Calculated properties

fluorinated β-Ga<sub>2</sub>O<sub>3</sub>(010), θ(F) = 11.6 nm⁻², ligand transfer F* + TiBr4 → Br* + TiFBr3, which hands Br to a top Ga atom (originally bonded to 3 F and 2 O), simulation cell with a 1.37 nm² cross-section parallel to the surface / r2SCAN+rVV10 (remark: the surface is metastable, as it has a lower form) / length of the Br–Ga bond formed in the reaction, in the product geometry 2.48 angstrom